DFT results

CCHCH2CCCHCHC* → CCH2CHC* + CCHCHC* on CN-precovered Ru(0001) (2.0 CN/nm²), simulation cell of 1.02 nm² in the surface plane; harmonic transition-state theory on RPBE//rev-vdW-DF2 (remark: close to its periodic image, so may depend on the cell's size); log10 of the rate constant of the forward reaction in s⁻¹ at 200 °C 4.2; log10 of the rate constant of the forward reaction in s⁻¹ at 300 °C 5.8; log10 of the rate constant of the forward reaction in s⁻¹ at 400 °C 6.9; log10 kb (s⁻¹ per site, unit coverages) at 300 °C 0.8
the reaction SiHCl* → SiH* + Cl* on Si-terminated NbSi2(10-12); harmonic transition-state theory on RPBE//rev-vdW-DF2 (remark: the saddle is mainly another motion than the bond's breaking); log10 of the rate constant of the forward reaction in s⁻¹ at 200 °C 7.5; log10 of the rate constant of the forward reaction in s⁻¹ at 300 °C 8.4; log10 of the rate constant of the forward reaction in s⁻¹ at 400 °C 9.0; log10 kb (s⁻¹ per site, unit coverages) at 300 °C 6.0
reaction of adsorbed HCl with adsorbed O to give adsorbed OH and adsorbed Cl on the Al-terminated (100) surface of RuAl; harmonic transition-state theory on RPBE//rev-vdW-DF2; lg(kf/s⁻¹) at 200 °C, site-normalised, unit coverages 11.6; lg(kf/s⁻¹) at 300 °C, site-normalised, unit coverages 11.9; lg(kf/s⁻¹) at 400 °C, site-normalised, unit coverages 12.1; log10 kb (s⁻¹ per site, unit coverages) at 300 °C -2.9
decomposition of surface-bound CNC(CH3)NC to surface-bound CNC(CH2)NC and hydrogen adatom on Rh(111); harmonic transition-state theory on RPBE//rev-vdW-DF2; log10 of the rate constant of the forward reaction in s⁻¹ at 200 °C -7.2; log10 of the rate constant of the forward reaction in s⁻¹ at 300 °C -3.9; log10 of the rate constant of the forward reaction in s⁻¹ at 400 °C -1.5; log10 kb (s⁻¹ per site, unit coverages) at 300 °C 3.0
the reaction Mo(Cp)* → Mo(cyclo[CCHCHCHCH])* + H* on Si-terminated tetragonal MoSi2(112); harmonic transition-state theory on RPBE//rev-vdW-DF2; log10 of the rate constant of the forward reaction in s⁻¹ at 200 °C -9.4; log10 of the rate constant of the forward reaction in s⁻¹ at 300 °C -5.5; log10 of the rate constant of the forward reaction in s⁻¹ at 400 °C -2.8; log10 kb (s⁻¹ per site, unit coverages) at 300 °C -4.1
the reaction ScBr2* + H* → ScBr* + HBr* on Al/Sc-terminated Al3Sc(111); harmonic transition-state theory on RPBE//rev-vdW-DF2 (remark: no saddle was found on the path); lg(kf/s⁻¹) at 200 °C, site-normalised, unit coverages -13.5; lg(kf/s⁻¹) at 300 °C, site-normalised, unit coverages -8.5; lg(kf/s⁻¹) at 400 °C, site-normalised, unit coverages -5.0; log10 kb (s⁻¹ per site, unit coverages) at 300 °C 13.1
MoO(NH2)Cl* → MoO(HCl)(NH)* on the Mo/N-terminated β-Mo2N(001) surface; harmonic transition-state theory on optB88-vdW//rev-vdW-DF2 (remark: the same calculation in rev-vdW-DF2 missed its lab check on barriers); log10 of the rate constant of the forward reaction in s⁻¹ at 200 °C -16.2; log10 of the rate constant of the forward reaction in s⁻¹ at 300 °C -10.8; log10 of the rate constant of the forward reaction in s⁻¹ at 400 °C -7.1; log10(k_−1/s⁻¹), reverse step, T = 300 °C 3.1
surface reaction cyclo[C(CH2CH3)CH2CH2CH2CH](ads) → cyclo[C(CH2CH3)CH2CH2CHCH](ads) + H(ads) on NiAl(110) with mixed Al/Ni termination; harmonic transition-state theory on optB88-vdW//rev-vdW-DF2 (remark: the same calculation in rev-vdW-DF2 missed its lab check on barriers); log10 of the rate constant of the forward reaction in s⁻¹ at 200 °C 1.1; log10 of the rate constant of the forward reaction in s⁻¹ at 300 °C 3.2; log10 of the rate constant of the forward reaction in s⁻¹ at 400 °C 4.7; log10 kb (s⁻¹ per site, unit coverages) at 300 °C 7.8; log10 of the reactive sticking coefficient at 300 °C -6.8
SiCl3N(C(CH3)(NCH(CH3)2))(CH(CH3)2)* → iPr-amd* + SiCl3* on the Co/Si-terminated CoSi(100) surface, iPr-amd: N,N'-diisopropylacetamidinate; harmonic transition-state theory on r²SCAN+rVV10//rev-vdW-DF2 (remark: the same calculation in rev-vdW-DF2 missed its lab check on barriers; a lower, chelated state may have been missed; only an estimate, as no saddle converged; the slab's lower magnetic state isn't used; further bonds break past the saddle); log10 of the rate constant of the forward reaction in s⁻¹ at 200 °C 3.2; log10 of the rate constant of the forward reaction in s⁻¹ at 300 °C 4.5; log10 of the rate constant of the forward reaction in s⁻¹ at 400 °C 5.5
BH3* + F* → BH2* + HF* step on the (111) surface of Mo; harmonic transition-state theory on optB88-vdW//rev-vdW-DF2 (remark: the same calculation in rev-vdW-DF2 missed its lab check on barriers); lg(kf/s⁻¹) at 200 °C, site-normalised, unit coverages -1.3; lg(kf/s⁻¹) at 300 °C, site-normalised, unit coverages 1.2; lg(kf/s⁻¹) at 400 °C, site-normalised, unit coverages 3.0; log10 kb (s⁻¹ per site, unit coverages) at 300 °C 12.5
breakup of surface-bound SiH3I into surface-bound SiH2I and H fragments on (021)-oriented, Si-terminated C49 TiSi2 (crystal axes chosen so that a < c < b); harmonic transition-state theory on optB88-vdW//rev-vdW-DF2 (remark: the same calculation in rev-vdW-DF2 missed its lab check on barriers; it probably has a faster way to split; further bonds break past the saddle); log10 of the rate constant of the forward reaction in s⁻¹ at 200 °C 12.1; log10 of the rate constant of the forward reaction in s⁻¹ at 300 °C 12.1; log10 of the rate constant of the forward reaction in s⁻¹ at 400 °C 12.1; log10 kb (s⁻¹ per site, unit coverages) at 300 °C 3.0; log10 of the reactive sticking coefficient at 300 °C -1.2
Ir(CH2CHCH2)(CO)3* + O* → Ir(CH2CHCH)(CO)3* + OH* step on the (211) surface of Ir; harmonic transition-state theory on rev-vdW-DF2 (remark: this method missed its lab check on barriers; the barrier may be far too high, as the path may not begin at the reactant's lowest pose; further bonds break past the saddle); lg(kf/s⁻¹) at 200 °C, site-normalised, unit coverages -5.9; lg(kf/s⁻¹) at 300 °C, site-normalised, unit coverages -2.6; lg(kf/s⁻¹) at 400 °C, site-normalised, unit coverages -0.2; log10 kb (s⁻¹ per site, unit coverages) at 300 °C -9.0
reaction TiCpNCl2* + H* → TiCpNCl* + HCl* on N/Ti-terminated TiN(100); harmonic transition-state theory on rev-vdW-DF2 (remark: this method missed its lab check on barriers; a lower minimum lies just before the saddle; probably too high; only an estimate, as no saddle converged; a reactant or product has no intact minimum); lg(kf/s⁻¹) at 200 °C, site-normalised, unit coverages -7.7; lg(kf/s⁻¹) at 300 °C, site-normalised, unit coverages -3.6; lg(kf/s⁻¹) at 400 °C, site-normalised, unit coverages -0.8
surface decomposition of Al(C2H5)I2* to Al(C2H5)I* + I* on the Al termination of θ-CuAl2(001); harmonic transition-state theory on rev-vdW-DF2 (remark: this method missed its lab check on barriers); log10 of the rate constant of the forward reaction in s⁻¹ at 200 °C 10.9; log10 of the rate constant of the forward reaction in s⁻¹ at 300 °C 11.3; log10 of the rate constant of the forward reaction in s⁻¹ at 400 °C 11.5; log10 kb (s⁻¹ per site, unit coverages) at 300 °C 11.8; log10 of the reactive sticking coefficient at 300 °C 0.0
surface reaction AlH(CH3)2F* → AlH(CH3)2* + F* on the Al-terminated γ-TiAl(110) surface; harmonic transition-state theory on RPBE//rev-vdW-DF2; log10 of the rate constant of the forward reaction in s⁻¹ at 200 °C 4.4; log10 of the rate constant of the forward reaction in s⁻¹ at 300 °C 5.7; log10 of the rate constant of the forward reaction in s⁻¹ at 400 °C 6.5; log10 kb (s⁻¹ per site, unit coverages) at 300 °C 11.4
decomposition of adsorbed BN(C(CH3)(NCH3))(CH3) to adsorbed Me-amd and an adsorbed boron atom on Ni(111), Me-amd: N,N'-dimethylacetamidinate; harmonic transition-state theory on r²SCAN+rVV10//rev-vdW-DF2 (remark: the same calculation in rev-vdW-DF2 missed its lab check on barriers); log10 of the rate constant of the forward reaction in s⁻¹ at 200 °C -4.4; log10 of the rate constant of the forward reaction in s⁻¹ at 300 °C -1.4; log10 of the rate constant of the forward reaction in s⁻¹ at 400 °C 0.7; log10 kb (s⁻¹ per site, unit coverages) at 300 °C 7.6
H loss from Ta(NH3)I4* to give Ta(NH2)I4* and H* on the N-terminated (10-11) facet of epsilon-TaN; harmonic transition-state theory on rev-vdW-DF2 (remark: this method missed its lab check on barriers; only an estimate, as no saddle converged; further bonds break past the saddle); log10 of the rate constant of the forward reaction in s⁻¹ at 200 °C 5.9; log10 of the rate constant of the forward reaction in s⁻¹ at 300 °C 7.1; log10 of the rate constant of the forward reaction in s⁻¹ at 400 °C 8.0; log10 kb (s⁻¹ per site, unit coverages) at 300 °C -4.8
C2H5* → CH3* + CH2* step on the ScSi(010) slab with Sc and Si in its terminating layer (bulk axis order c < a < b); harmonic transition-state theory on RPBE//rev-vdW-DF2; log10 of the rate constant of the forward reaction in s⁻¹ at 200 °C -7.2; log10 of the rate constant of the forward reaction in s⁻¹ at 300 °C -3.5; log10 of the rate constant of the forward reaction in s⁻¹ at 400 °C -0.9
decomposition of adsorbed SiOC(CH3)(CHC(CH3)(O)) to adsorbed acetylacetonate and adsorbed atomic silicon on the (0001) surface of cobalt, acac: acetylacetonate; harmonic transition-state theory on RPBE//rev-vdW-DF2; log10 of the rate constant of the forward reaction in s⁻¹ at 200 °C 3.8; log10 of the rate constant of the forward reaction in s⁻¹ at 300 °C 5.3; log10 of the rate constant of the forward reaction in s⁻¹ at 400 °C 6.4; log10 kb (s⁻¹ per site, unit coverages) at 300 °C 9.2
CH3C(O)O* + O* → CH2C(O)O* + OH* step on the (111) surface of Cu; harmonic transition-state theory on r²SCAN+rVV10//rev-vdW-DF2 (remark: the same calculation in rev-vdW-DF2 missed its lab check on barriers; no saddle was found on the path); lg(kf/s⁻¹) at 200 °C, site-normalised, unit coverages 2.5; lg(kf/s⁻¹) at 300 °C, site-normalised, unit coverages 4.4; lg(kf/s⁻¹) at 400 °C, site-normalised, unit coverages 5.8; log10 kb (s⁻¹ per site, unit coverages) at 300 °C 8.4
AlF2I* dissociation to AlFI* + F* on the IrAl(110) surface exposing both Al and Ir; harmonic transition-state theory on rev-vdW-DF2 (remark: this method missed its lab check on barriers; a pose with a barely broken bond is lower); log10 of the rate constant of the forward reaction in s⁻¹ at 200 °C 0.9; log10 of the rate constant of the forward reaction in s⁻¹ at 300 °C 2.9; log10 of the rate constant of the forward reaction in s⁻¹ at 400 °C 4.4
the reaction BBB* → B2* + B* on Ni-terminated δ-Ni2Si(100) (axes b < a < c); harmonic transition-state theory on RPBE//rev-vdW-DF2 (remark: the saddle has no imaginary mode on a rigid slab; the surface itself rearranges); log10 of the rate constant of the forward reaction in s⁻¹ at 200 °C 6.4; log10 of the rate constant of the forward reaction in s⁻¹ at 300 °C 7.5; log10 of the rate constant of the forward reaction in s⁻¹ at 400 °C 8.4; log10 kb (s⁻¹ per site, unit coverages) at 300 °C 13.1
CH3O* dissociation to HCHO* + H* on the RhAl(110) surface exposing both Al and Rh; harmonic transition-state theory on r²SCAN+rVV10//rev-vdW-DF2 (remark: the same calculation in rev-vdW-DF2 missed its lab check on barriers); log10 of the rate constant of the forward reaction in s⁻¹ at 200 °C 3.8; log10 of the rate constant of the forward reaction in s⁻¹ at 300 °C 5.3; log10 of the rate constant of the forward reaction in s⁻¹ at 400 °C 6.4; log10 kb (s⁻¹ per site, unit coverages) at 300 °C 7.4
the reaction SiH4* → SiH3* + H* on Ni/Si-terminated NiSi(111) precovered with 2.6 Si per nm², 1.16 nm² cell; harmonic transition-state theory on optB88-vdW//rev-vdW-DF2 (remark: the same calculation in rev-vdW-DF2 missed its lab check on clean surfaces' barriers); log10 of the rate constant of the forward reaction in s⁻¹ at 200 °C 7.1; log10 of the rate constant of the forward reaction in s⁻¹ at 300 °C 7.7; log10 of the rate constant of the forward reaction in s⁻¹ at 400 °C 8.2; log10 kb (s⁻¹ per site, unit coverages) at 300 °C 3.1; log10 of the reactive sticking coefficient at 300 °C -3.3
*CH3CH2CH2 → *CH3CH2CH + *H on Al3Ti(110) (Al-terminated); harmonic transition-state theory on RPBE//rev-vdW-DF2; log10 of the rate constant of the forward reaction in s⁻¹ at 200 °C 0.4; log10 of the rate constant of the forward reaction in s⁻¹ at 300 °C 2.6; log10 of the rate constant of the forward reaction in s⁻¹ at 400 °C 4.1; log10 kb (s⁻¹ per site, unit coverages) at 300 °C 6.6